Computed values

[r2SCAN+rVV10] freestanding (001)-oriented HfO2 thin film 6 cation layers thick, cut from the ferroelectric orthorhombic Pca2_1 phase, polar axis c, 1×2 cell, with 2 × (OH⁻ added on the positive face and H⁺ added on the negative face), doped with 1 La for Hf and 1 F for O per 52 Å² cell, dopants in the outermost cation layer at the polarization's negative face (remark: this method missed its lab check): La segregation energy with respect to the middle of the slab (negative values favour segregation) = -2.103 eV per La